r2SCAN+rVV10 gives an isolated slab with 8 metal-atom layers built from bulk ferroelectric Pca21 HfO2 in the (011) orientation (polar axis c, with 1 × (O replaced by NH) on each face per 37 Å² cell) (remark: the same calculation in HSE06 missed its lab check; it may have no barrier to the lower form; sensitive to the arrangement of H; only metastable; the k-mesh can miss a band edge) an ionization energy from the bulk VBM at the positive polar surface of 5.55 eV and an ionization energy from the bulk VBM at the negative polar surface of 6.84 eV. one-shot HSE06 on r2SCAN+rVV10 orbitals and geometries predicts that an unsupported 5-cation-layer Hf0.5Zr0.5O2 (101) slab cleaved from the tetragonal P42/nmc phase (indexed on a 3.6 × 3.6 × 5.2 Å cell, Hf and Zr in alternate planes, in-plane lattice relaxed, with areas as cut, bare) (remark: not checked against measurements; the k-mesh can miss a band edge) has a higher of the two faces' vacuum levels minus the valence band edge energy of 8.20 eV, an ionization energy of the surface with the lower vacuum level of 8.06 eV, an EEA on the high-vacuum-level side of the film of 2.50 eV, an EEA on the low-vacuum-level side of the slab of 2.36 eV and a computed E_gap (counting any surface states) of 5.7 eV. r2SCAN+rVV10 predicts that a free-standing (101) film of 8 cation layers cut from tetragonal (P42/nmc) ZrO2 (indexed on a 3.6 × 3.6 × 5.2 Å cell, bare) (remark: the same calculation in HSE06 missed its lab check; the k-mesh can miss a band edge) has a mean bulk-based ionization potential (IP) of the top and bottom surfaces of 7.56 eV.